First-principles data

1. AlGa2N2P (P3m1, #156): MACE-MPA-0 (machine-learned potential) heat of formation -0.5 eV/atom
2. BNbSi2 (R3m, #160): DFT-PBEsol heat of formation 0.0 eV/atom
3. Al2O6TiY (P4/mmm, #123): DFT-PBEsol heat of formation -2.8 eV/atom
4. AlAs4GaIn2 (Pm, #6): PBE+D3 (remark: doubtful: it includes the strain energy of another functional's geometry) heat of formation -0.4 eV/atom